rev-vdW-DF2 gives Zr(NMe2)4 adsorbed on bare NiSi(010), in the setting Pnma, whose b is the shortest axis (coverage 0.44 per nm², intact) (remark: not checked against measurements; partly dissociated, with a bond stretched by over 18%; the thin slab distorts; the surface is metastable, as it has a lower form) an adsorption energy (negative if bound) of -3.33 eV. r2SCAN+rVV10 predicts that ZrCp(NMe2)3 adsorbed on Si(100)-(2×1), with one NH2 and one H on each dimer, and every NH2 on the same side of the row (coverage 0.85 per nm², intact) (remark: not checked against measurements) has an adsorption energy (negative if bound) of -0.77 eV. r2SCAN+rVV10 predicts that La(iPrCp)3 adsorbed on α-cristobalite SiO2(101) with 4.9 single silanols per nm² (coverage 0.61 × 10¹⁴ cm⁻², molecular state) (remark: this method missed its lab check) has an adsorption energy (negative if bound) of -1.53 eV. RPBE//rev-vdW-DF2 predicts that CH2CHNCH2 adsorbed on Si-terminated NiSi2(111) (remark: the same calculation in rev-vdW-DF2 missed its lab check) has an adsorption energy (negative if bound) of -1.03 eV and a formation energy (against CH4(g), NH3(g) and H2(g)) of 4.29 eV. rev-vdW-DF2 gives adsorbed atomic I on Al/Sc-terminated, (111)-oriented Al3Sc predosed with N to a coverage of 12.1 × 10¹⁴ atoms/cm² (lateral cell area: 1.16 nm²) (remark: this method missed its lab check on clean surfaces; the surface itself rearranges; the layer has a lower arrangement that the search missed; may include a further rebuilding of the surface) an adsorption energy (negative if bound) of -3.63 eV and a change in adsorption energy from the clean surface (positive if weaker) of -0.57 eV. rev-vdW-DF2 gives SiHBr3 adsorbed on tetragonal MoSi2(110) with mixed Mo/Si termination (remark: this method missed its lab check) an adsorption energy (negative if bound) of -2.41 eV and a formation energy (against HBr(g), SiH4(g) and H2(g)) of -4.70 eV. HSE06-D3//r2SCAN+rVV10 gives GaEt3 adsorbed on bare Ge(100), with buckled dimers (p(2×2)) (coverage 0.78 × 10¹⁴ cm⁻², molecular state) (remark: the same calculation in r2SCAN+rVV10 missed its lab check; at best metastable, as a reacted form is lower in r2SCAN+rVV10) an adsorption energy (negative if bound) of -1.36 eV. HSE06-D3//r2SCAN+rVV10 gives AsH3 on an a-Al2O3 surface with an OH density of 7.2 nm⁻² (coverage 0.90 × 10¹⁴ cm⁻², molecular state) (remark: not checked against measurements; one small patch, and a learned potential made the glass; the surface is metastable, as it has a lower form) an adsorption energy (negative if bound) of -0.48 eV. ωB97M-V//r2SCAN+rVV10 gives pyridine adsorbed on bare monoclinic ZrO2(-111) (coverage 0.75 × 10¹⁴ cm⁻², molecular state) an adsorption energy (negative if bound) of -1.47 eV. vdW-DF2 gives SiH2I2 adsorbed on Ru(0001) precovered with 1 ML H in fcc hollows (coverage 0.99 × 10¹⁴ cm⁻², molecular state) (remark: not checked against measurements) an adsorption energy (negative if bound) of -0.43 eV. HSE06-D3//r2SCAN+rVV10 gives adsorbed CHF3 on an isolated S-deficient MoS2 monolayer, one out of every 16 upper-face S atoms being absent (coverage 0.72 × 10¹⁴ cm⁻², molecular state) (remark: not checked against measurements) an adsorption energy (negative if bound) of -0.23 eV. rev-vdW-DF2 predicts that CH2NH adsorbed on Si-terminated Mo5Si3(110) (remark: this method missed its lab check) has an adsorption energy (negative if bound) of -2.27 eV and a formation energy (against CH4(g), NH3(g) and H2(g)) of 0.14 eV. r2SCAN+rVV10 predicts that HNMe2 adsorbed on 4H-SiC(0001), with one OH on each top Si atom (coverage 1.02 × 10¹⁴ cm⁻², molecular state) (remark: not checked against measurements; an idealized termination) has an adsorption energy (negative if bound) of -0.65 eV. rev-vdW-DF2 predicts that SiMe3(NHSiMe3) adsorbed on TiN(111), with a full layer of NH in the places of the next N (coverage 0.68 × 10¹⁴ cm⁻², molecular state) (remark: not checked against measurements; an idealized termination) has an adsorption energy (negative if bound) of -0.61 eV. HSE06-D3//r2SCAN+rVV10 gives Hf(NEtMe)4 adsorbed on hydroxylated hexagonal La2O3(0001), with 10.0 OH per nm² (coverage 0.83 × 10¹⁴ cm⁻², molecular state) (remark: not checked against measurements; one of several forms of this termination; the surface is metastable, as it has a lower form; a bond of the surface opens) an adsorption energy (negative if bound) of -2.13 eV. RPA+rSE@PBEsol//r2SCAN+rVV10 predicts that adsorbed HfCl4 on fluorinated bixbyite-phase In2O3(111) with a bridging F density of 3.4 nm⁻² (coverage 0.56 × 10¹⁴ cm⁻², molecular state) (remark: not checked against measurements; a bond of the surface opens) has an adsorption energy (negative if bound) of -2.72 eV. r2SCAN+rVV10//rev-vdW-DF2 predicts that MoOCl4 on Mo/N-terminated β-Mo2N(001) (remark: the same calculation in rev-vdW-DF2 missed its lab check; some starts fell apart, so it may be short-lived) has an adsorption energy (negative if bound) of -6.99 eV and a formation energy (against Mo(s), HCl(g), H2O(g) and H2(g)) of -7.68 eV. rev-vdW-DF2 predicts that atomic Cl adsorbed on Al-terminated θ-CuAl2(001) (remark: this method missed its lab check) has an adsorption energy (negative if bound) of -3.90 eV and a formation energy (against HCl(g) and H2(g)) of -1.62 eV. HSE06-D3//r2SCAN+rVV10 gives CoCp(CO)2 adsorbed on fluorinated monoclinic HfO2(-111), with 18.3 F per nm² (coverage 0.76 per nm², intact) (remark: not checked against measurements; the surface is metastable, as it has a lower form; a bond of the surface opens) an adsorption energy (negative if bound) of -0.96 eV. rev-vdW-DF2//r2SCAN+rVV10 gives Ga(NMe2)3 adsorbed on hydroxylated wurtzite ZnO(10-10), with 3.0 terminal OH, 3.0 bridging OH and 3.0 H2O per nm² (coverage 0.75 × 10¹⁴ cm⁻², molecular state) (remark: not checked against measurements; counts from the monomer, though the vapour can be largely dimers; at best metastable, as a reacted form is lower in r2SCAN+rVV10; a bond of the surface opens) an adsorption energy (negative if bound) of -1.40 eV. r2SCAN+rVV10 gives BuSH adsorbed on bare RuAl(110) (coverage 1.00 × 10¹⁴ cm⁻², molecular state) (remark: this method missed its lab check; at best metastable, as a reacted form is lower in r2SCAN+rVV10) an adsorption energy (negative if bound) of -2.01 eV. HSE06-D3//r2SCAN+rVV10 gives Sn(NMe2)4 adsorbed on hydroxylated bixbyite Y2O3(111), with 3.1 bridging OH per nm² (coverage 0.52 × 10¹⁴ cm⁻², molecular state) (remark: not checked against measurements) an adsorption energy (negative if bound) of -2.40 eV. r2SCAN+rVV10//rev-vdW-DF2 predicts that SiH4 adsorbed on the Cl-precovered (8.5 nm⁻²), Co/Si-terminated CoSi(100) surface (lateral cell area: 1.17 nm²) (remark: the same calculation in rev-vdW-DF2 missed its lab check on clean surfaces; the surface itself rearranges; the slab's lower magnetic state isn't used) has an adsorption energy (negative if bound) of -0.19 eV. rev-vdW-DF2//r2SCAN+rVV10 gives HfF4 on an initially clean (111) surface of Cu2O (coverage 0.81 × 10¹⁴ cm⁻², molecular state) (remark: not checked against measurements; distant slab atoms move, so it may depend on the cell's size; the surface is metastable, as it has a lower form) an adsorption energy (negative if bound) of -1.84 eV.